Computed values

r²SCAN+U, with HSE06's ε∞ gives wolframite-type MnMoO₄ a highest zone-centre vibrational frequency including the LO shift of 875 cm⁻¹ and a maximum principal refractive index n_max of 2.45.
r²SCAN, with HSE06's ε∞ predicts that CdMn₂SnO₆ (R3, no. 146) has a highest zone-centre vibrational frequency including the LO shift of 610 cm⁻¹ and a birefringence Δn at zero frequency of 0.0753.
r²SCAN+U, with HSE06's ε∞ gives Ba₂V₃O₉ (P2₁, no. 4) a highest zone-centre vibrational frequency including the LO shift of 973 cm⁻¹ and a birefringence Δn at zero frequency of 1.17.
r²SCAN+U, with HSE06's ε∞ predicts that Li2FeSiO4 (Pmn21) has a highest zone-centre vibrational frequency including the LO shift of 1005 cm⁻¹.
r²SCAN+U, with HSE06's ε∞ predicts that FeSbO₄ (Cmmm, no. 65) has a highest zone-centre vibrational frequency including the LO shift of 794 cm⁻¹.
r²SCAN+U, with HSE06's ε∞ predicts that ScV₂O₆ (Cm, no. 8) has a highest zone-centre vibrational frequency including the LO shift of 1064 cm⁻¹ and a maximum principal refractive index n_max of 2.08.
r²SCAN+U, with HSE06's ε∞ gives NaYMnWO₆ (P2₁, no. 4) a highest zone-centre vibrational frequency including the LO shift of 858 cm⁻¹.
r²SCAN+U, with HSE06's ε∞ predicts that MgFeGe2O6 (C2/c) has a highest zone-centre vibrational frequency including the LO shift of 880 cm⁻¹.